DFT results

With LAK on r2SCAN geometries, we obtain for an In atom (with a share of the trapped electrons; neighbours O at 2.19, 2.25 and 2.28 Å; nearest metal In at 2.80 Å; 1.86 Å from the defect) at an O vacancy (charge 0; the missing O was bonded to 2 In and 1 Ga; nearest metals In at 1.9 Å, In at 1.9 Å, Ga at 3.0 Å, In at 3.1 Å and Ga at 3.5 Å) in amorphous InGaZnO$_4$ (remark: such values missed their lab check, which had only other elements; a learned potential made the glass) a ¹¹⁵In C_Q of -329 MHz and an EFG tensor asymmetry of 0.24.